According to HSEsol, H2YGaO4 (Pm, No. 6) (-1% biaxial strain in the (001) plane) has a calculated direct gap Eg,dir of 4.937 eV.
At the r2SCAN level, fluorite-type PtGa2 (Fm-3m) (on the lattice of PtAl2) shows a N(E) within ~0.2 eV of EF of 0.349 states/eV per atom, a mean Fermi velocity ⟨vF⟩ of 11.47 10⁵ m/s, a modulus of rigidity (Hill average) of 22.35 GPa, an isotropic Young's modulus in the Voigt–Reuss–Hill (VRH) scheme of 63.78 GPa, a C11 of 164.9 GPa and a C12 of 135.1 GPa.
According to PBEsol, SbAlAs2 (P3m1, No. 156) (remark: without LO-TO splitting) has a highest optical phonon frequency at Γ of 248 cm^-1.
According to HSE06, a sheet of W2S3Se (remark: doubtful) has a VBM depth below vacuum of 5.71 eV.
According to PBEsol, orthorhombic sodium metatantalate (Pnma, No. 62) (at 2 GPa) has a lowest zone-centre optic mode frequency (negative when imaginary) of 62.30 cm^-1, a mean high-frequency relative permittivity of 5.333 and a n_avg (long-wavelength limit, mean over directions) of 2.309.
At the r2SCAN level, SnPbZrNbO6 (Imm2) (+3% uniaxial strain along [100]) shows a lattice parameter a of 5.964 Å, a b lattice parameter of 5.714 Å, a c-axis lattice parameter of 8.346 Å, a calculated density of 7.076 g/cm³, a mean nearest-neighbour distance of 2.081 Å and a d_min(Sn–first shell) of 2.383 Å.
According to PBE, SnGeSiO6 (P2) has a heat of formation of -1.81 eV/atom.
According to PET-OMAD-S+D3(BJ) (machine-learned potential), InAlAsSb (Ima2, No. 46) (Cm order) has a volume per atom of 27.5 Å³ per atom.
According to rVV10, SnZrS4 (P3m1, No. 156) (remark: doubtful: it includes the strain energy of another functional's geometry) has a heat of formation of -1.08 eV/atom.
At the LDA level, HO (P41212, No. 92) shows a bulk modulus B0 of 47 GPa. In the lab, it shows a bulk modulus of 13.6 GPa (solid).
According to LDA, an isolated sheet of TiSn2S6 (+1.5% biaxial strain in its plane) has an electron affinity (EA) of 6.10 eV.
According to PBE, Pt3PdGeSi3 (Pm, No. 6) has a d_min(Ge–first shell) of 2.528 Å and a largest Ge–ligand distance in the first coordination shell of 2.933 Å.